Computed values

HSEsol predicts that the chromium nitride Cr₃N [P6₃22] has a theoretical bandgap energy of 0.00 eV.